Simulation summary

[PBEsol] α-cristobalite SiO2(101) with a single-silanol density of 4.9 nm⁻², band of the symmetric C-H stretch of CH3 bonded to C (mixed with the symmetric C-H stretch of CH2 bonded to C and N; 2 modes per cell) at the reacting site after the step O-H* + SiMe3(NEt2) → O-SiMe2(NEt2)* + CH4, 1.6 nm² per periodic cell (remark: such values missed their lab check in r2SCAN+rVV10; the product may have lower forms): intensity-weighted ⟨ν̃_harm⟩ = 2954 cm^-1